DFT results

| formula | system | theory | remark | Sc 2p XPS chemical shift vs. the equivalent site in the defect-free crystal [eV] | Sc 2p BE shift referenced to the mean over Sc sites in the pristine host [eV] | initial-state contribution to the Sc 2p core-level shift relative to the same site in the perfect crystal [eV] | final-state relaxation contribution to the Sc 2p BE shift from the perfect-lattice value at the same site [eV] |
|---|---|---|---|---|---|---|---|
| bixbyite Sc2O3 | H–H complex (H_{i}–H_{i}), charge 0, atom: Sc with 6 O at 2.10 to 2.18 Å and 2 H at 2.22 to 2.28 Å, 2.2 Å from the defect | r2SCAN ΔSCF | such values missed their lab check, which had only other elements | 0.17 | 0.24 | 0.25 | -0.08 |